Within r2SCAN+rVV10, the (110) surface of Na4AgAlTe4 (Pbca) is found to have a surface energy σ of 0.34 J/m2.